{"formula": "InGaZnO4 in the amorphous phase", "case": "In atom (bonded to 5 O; to 6 O without the defect; 2.72 Å from the defect) at interstitial H (charge +1; as a hydroxyl; nearest metals Ga at 2.4 Å, Zn at 2.5 Å, In at 2.7 Å, Ga at 2.8 Å and In at 3.1 Å)", "xc": "HSE06 on r2SCAN geometries", "remark": "such values missed their lab check, which had only other elements; a learned potential made the glass; the sign means little, as η is near 1", "¹¹⁵In C_Q [MHz]": -395}